DFT results

Formula, Symmetry, System, Functional, Remark, Result
α′-Ag3In, Pm-3m, "(111) surface, 9.6 Å film", r2SCAN meta-GGA, -, calculated energy gap 0.0 eV
Si3GeC2O4, C2, "sheet, 2 layers", DFT-LDA, doubtful, conduction band minimum below the vacuum level 4.7 eV
rock-salt yttrium arsenide, "Fm-3m, #225", "P incorporated on the As sublattice (PAs), 1 in every 16 substituted", DFT-LDA, doubtful: it includes the strain energy of another functional's geometry, substitution energy E_sub -0.1 eV
α-platinum dioxide, "P-3m1, #164", "freestanding sheet, 4L", PBE0@PBE, -, calculated direct band gap 4.234 eV
GaAlBi2, "P3m1, #156", "(11-20) surface, d_slab = 4.5 Å", DFT (PBEsol), -, calculated direct band gap 1.164 eV
MoSiC2, "P3m1, #156", -, r2SCAN meta-GGA, -, mean density of states in a window of roughly ±0.4 eV centred on EF 0.447 states/eV per atom
TiAl3O6, "R3, #146", "neutral Al vacancy (VAl) (site 3 of 3), supercell of 40 atoms", DFT (PBE), -, net spin magnetisation per cell 1 Bohr magnetons; maximum local spin moment 0.430 Bohr magnetons
HfSnO4, Cmmm, "(100) surface, 6.8 Å film", DFT (PBEsol), -, conduction band minimum below the vacuum level 5.9 eV
HfZrGe2S2, "P4mm, #99", -, DFT (PBE), doubtful, mean density of states in a window of roughly ±0.4 eV centred on EF 0.200 states/eV per atom
Au2Cu3, C2/m, "(001) surface, 16.7 Å film", DFT (PBEsol), -, average nearest-neighbor distance ⟨dNN⟩ 2.565 Å; slab thickness between the outermost nuclei 14.92 Å; shortest interatomic distance d_min 2.492 Å
MgPt3N3F3, "Pm, #6", -, DFT (PBE), -, average distance from Pt to the nearest atom 1.903 Å
α-mercuric iodide, -, "freestanding sheet, 2L", r²SCAN+D3(BJ), -, cleavage energy 0.2 J m-2
SnBiSbTe4, "R3m, #160", "freestanding sheet, 1 ML", rev-vdW-DF2, -, CBM effective mass 0.10 m0
MgZn4S4Se, Cm, "P substituting for S (site 2 of 4), 1 in 12", DFT (PBEsol), -, cell parameter a 6.651 Å; length of lattice vector b 3.842 Å; lattice constant c 16.17 Å; average distance from the impurity site to the 4 nearest atoms 2.353 Å; lattice volume change on a per-atom basis 0.119 %
disilicon dinitride oxide, "Cmc2_1, #36", "neutral Si vacancy (VSi), supercell of 30 atoms", mBJ, -, net spin magnetisation per cell 4 Bohr magnetons; maximum local spin moment 0.750 Bohr magnetons
Au2InSb, "P2_1/m, #11", -, PET-MAD-S 1.6 (machine-learned potential), -, ΔHf -0.1 eV/atom
Ba2SrHf3O9, Cmmm, -, r2SCAN meta-GGA, -, crystallographic density Dx 8.102 g/cm^3; average nearest-neighbor distance ⟨dNN⟩ 2.237 Å; cell parameter a 5.864 Å; length of lattice vector b 17.57 Å; lattice constant c 4.144 Å; mean bond length at the Hf site for 6-fold coordination 2.072 Å
Ga3Al2AsSb4, "Cm, #8", -, SevenNet-0 (machine-learned potential), -, V/N 29 A^3/atom
NiFe, "R-3m, #166", "(11-20) surface, d_slab = 8.7 Å", DFT (PBEsol), -, mean density of states in a window of roughly ±0.2 eV centred on EF 1.068 states/eV per atom; spin polarization ratio near the Fermi energy -58.27 %; maximum local spin moment 2.915 Bohr magnetons
hP12-WB2, P63/mmc, "Cl substituting for B (site 3 of 3), 12.5% Cl", MS2, -, mean density of states in a window of roughly ±0.4 eV centred on EF 0.362 states/eV per atom
NaLiAl2O4, "C2/m, #12", -, DFT (PBEsol), -, V/N 9 A^3/atom
FeCoNi2B2, Fmm2, "(110) surface, 5.4 Å film", DFT (PBEsol), -, average nearest-neighbor distance ⟨dNN⟩ 2.015 Å; slab thickness between the outermost nuclei 4.548 Å; shortest interatomic distance d_min 1.947 Å
GaAlN2, "Cm, #8", "(010) surface, d_slab = 7.9 Å", DFT (PBE), -, E_surf 1.9 J m-2
Ga4AlP4As, "R3m, #160", "(11-20) surface, d_slab = 7.8 Å", DFT (PBEsol), -, E_surf 0.8 J m-2